Rh₄Zn (space group I4/m); r2SCAN; ⟨q_Bader⟩(Rh): -0.12 e; ⟨q_Bader⟩(Zn): 0.49 e